Simulation summary

| Compound | System | Method | Remark | NQCC C_Q for ¹⁷O [MHz] |
|---|---|---|---|---|
| low-density a-InGaZnO4 (ρ = 5.53 g/cm³) | O atom (bonded to 1 In and 3 Zn; 3.60 Å from the defect) at an O vacancy (charge 0; the missing O was bonded to 1 In, 1 Ga and 2 Zn; nearest metals In at 1.9 Å, Zn at 2.0 Å, Zn at 2.2 Å, Ga at 2.3 Å and Zn at 3.6 Å) | HSE06 on r2SCAN geometries | such values missed their lab check; a learned potential made the glass | 3.38 |